- (100) ZnVO3 surface in Pnma, 5.1 Å film: DFT-HSE06 ionization potential 6.12 eV
- Sc2O2ClBr, 2D sheet: DFT-PBEsol (remark: doubtful) ionization potential 7.39 eV